* K3 Ni1 O2 (#136): r²SCAN a 6.061 Å, length of lattice vector c 6.887 Å, crystal density 2.730 g/cc, avg. NN distance r_NN 2.225 Å
* CoRhBr6 (R-3): r²SCAN formation energy from the elements -0.56 eV per atom
* SrNiSn2Ge (I4mm): HISS average volume per atom 22.2 Å³/atom
* Lu3 Nb1 O7 (#63), on the lattice of La3NbO7: GGA-PBEsol harmonic average of the effective mass of holes over crystal directions 1.812 m₀
* Lu2SnSe (R-3m): AM05 average volume per atom 24.5 Å³/atom
* Mn2 Ni7 Pt2 (#12): PET-OMat-S (machine-learned potential) (remark: without LO-TO splitting) maximum zone-center phonon frequency (no LO-TO splitting) 301 cm^-1
* Mg7 S2 Te5 (#160): MACE-MPA-0 (machine-learned potential) (remark: without LO-TO splitting) maximum zone-center phonon frequency (no LO-TO splitting) 356 cm^-1
* Hf1 K2 O6 Ru1 (#225): MACE-MPA-0 (machine-learned potential) bulk modulus B 151 GPa
* Al3 Mn4 Ta1 (#123): r²SCAN (remark: doubtful: the run may have ended in a false, metastable or unconverged electronic or spin state) formation energy from the elements -0.21 eV per atom
* L10 FeNi, at 4 GPa: GGA-PBEsol (remark: without LO-TO splitting) maximum zone-center phonon frequency (no LO-TO splitting) 311 cm^-1
* Mg1 Pb4 S5 (#166), -1% uniaxial strain along [11-20]: GGA-PBEsol average volume per atom 24.0 Å³/atom
* Ag1 Fe1 P1 (#129), at 1.5 GPa: GGA-PBEsol density of states within about 0.2 eV of the Fermi energy 0.317 states/eV per atom
* Cu1 P4 Pd3 Sr2 (#115), -1.5% biaxial strain in the (001) plane: PET-OMat-S (machine-learned potential) average volume per atom 17.9 Å³/atom
* Hf4MoN3 (P63/mmc): LDA theoretical band gap E_g 0.00 eV
* Fe4 Si4 U1 (#87), +3.6% biaxial strain in the (001) plane: HISS (remark: not the ground state) density of states within about 0.2 eV of the Fermi energy 0.259 states/eV per atom, DOS spin polarization near E_F -9.11 %, maximum local spin moment 2.581 μB
* Nb1 Se7 Te1 W3 (#156), +1.5% uniaxial strain along [1-100]: rVV10 density of states within about 0.4 eV of the Fermi energy 0.279 states/eV per atom, strain energy 1.663 meV/atom, uniaxial stress (tension positive) 1.738 GPa